{"formula": "Nb(110) + 4.3 N/nm² (adsorbed on the bare surface)", "case": "0.92 nm² cell", "xc": "r2SCAN+rVV10", "remark": "from a provisional projection", "mean N-Nb ICOHP (added N bonded to 5 Nb) [eV]": -3.75, "mean N-Nb bond order ICOBI (added N bonded to 5 Nb)": 0.55}